Calculated properties

compound, system, theory, remark, mean reaction energy between zero coverage and this coverage [eV]
"GaN(10-10) with one OH on each top Ga and one H on each top N, after 6.1 OH per nm² are replaced by F", "reaction OH(surface) + 1/2 F2(g) → F(surface) + 1/2 O2(g) + 1/2 H2(g), surface unit cell of 0.99 nm²", HSE06//r2SCAN+rVV10, not checked against measurements, -0.57
pristine monoclinic WO3(001) slab after adding 0.9 HCl per nm² as adsorbate, "reaction HCl(g) → HCl(surface, split or whole), surface unit cell of 1.08 nm²", rev-vdW-DF2//r2SCAN+rVV10, not checked against measurements, -0.54
"bixbyite-structure Y2O3(111) slab, originally clean, partially S-exchanged (9.3 O per nm² replaced)", "reaction O(surface) + H2S(g) → S(surface) + H2O(g), surface unit cell of 1.94 nm²", (RPA+rSE)@PBEsol//r2SCAN+rVV10, "not checked against measurements; a rebuilt layer, which a real surface needn't reach; rSE may overbind here", 0.38
"W(110), with half a layer of O in threefold hollows (2×1), after adsorbing 3.5 F per nm²", "reaction F(g) → F(surface), 1.13 nm² cell", r2SCAN+rVV10, this method missed its lab check, -4.94
"ruthenium (10-10) surface, bare before adsorption, with 6.5 × 10¹⁴ F atoms/cm² adsorbed", "reaction F(g) → F(surface), surface unit cell of 0.92 nm²", r2SCAN+rVV10, this method missed its lab check; its electronic state is in doubt; r2SCAN+rVV10's magnetism here may be an artefact, -4.33
"diamond(100)-(2×1), with one H on each dimer atom, after adsorbing 1.0 O per nm²", "reaction O(g) → O(surface), surface unit cell of 1.01 nm²", RPBE//r2SCAN+rVV10, "r2SCAN+rVV10 missed its lab check on metals; a rebuilt layer, which a real surface needn't reach", -3.99
"initially bare rutile SnO2(110), after replacing 4.7 O per nm² by 2 F each", "reaction O(surface) + F2(g) → 2 F(surface) + 1/2 O2(g), 1.29 nm² cell", r2SCAN+rVV10, not checked against measurements; sensitive to the slab's thickness, -4.99
initially clean Si(111)-(2×2) adatom–rest-atom surface after adsorption of 2.6 I atoms per nm², "reaction I(g) → I(surface), surface unit cell of 1.53 nm²", HSE06//r2SCAN+rVV10, "r2SCAN+rVV10 missed its lab check on metals; a rebuilt layer, which a real surface needn't reach", -2.97